Computed values

the reaction Ir(EtCp)(chd)* + O* → Ir(chd)* + cyclo[C(CH2CH3)(O)CHCHCHCH]* on Ir(211) precovered with 7.7 O per nm², 1.82 nm² cell, chd: 1,3-cyclohexadiene; harmonic transition-state theory on RPBE//rev-vdW-DF2 (remark: an adsorbate's ring lies on the surface, and has nearly left its metal; the path may rise further; only an estimate, as no saddle converged; may be too fast, as any rise to the separated fragments isn't counted); log10 k_fwd (s⁻¹ per site, unit coverages) at 200 °C 6.8; log10 k_fwd (s⁻¹ per site, unit coverages) at 300 °C 8.3; log10 k_fwd (s⁻¹ per site, unit coverages) at 400 °C 9.3